Computed values

With vdW-DF-cx, we obtain for monoclinic Pb$_{6}$C$_{5}$ (C2/m) a density of states within about 0.4 eV of the Fermi level of 0.441 states/eV per atom.

Calculations on trigonal W$_{3}$Ti$_{2}$NbN$_{6}$ (P3m1) (pressurized to 7.5 GPa) with GGA-PBE yield a density of states within about 0.4 eV of the Fermi level of 0.398 states/eV per atom.

Calculations on tetragonal MoReO$_{6}$ (P4/nmm) ((001) in-plane biaxial strain of -3%) with GGA-PBE (remark: doubtful) yield a density of states within about 0.4 eV of the Fermi level of 0.205 states/eV per atom and an energy relative to the unstrained cell of 35.84 meV/atom.

With GGA-PBE, we obtain for monoclinic Ge (C2/m) (pressurized to 1.5 GPa) a density of states within about 0.4 eV of the Fermi level of 0.413 states/eV per atom.

Calculations on hexagonal Sn$_{3}$CuAu$_{2}$ (P6$_{3}$/mmc) with TPSS yield a density of states within about 0.4 eV of the Fermi level of 0.343 states/eV per atom.

With SCAN, we obtain for hexagonal AlNbTiC (P6$_{3}$mc) a density of states within about 0.4 eV of the Fermi level of 0.326 states/eV per atom.

Calculations on Ti2NbHfO8 (Cm) with GGA-PBE (remark: doubtful) yield a density of states within about 0.4 eV of the Fermi level of 0.345 states/eV per atom.

Calculations on YBa2Cu3O7 (Pmmm) (-4.5% biaxial strain in the (010) plane) with r2SCAN+rVV10 yield a density of states within about 0.4 eV of the Fermi level of 0.277 states/eV per atom.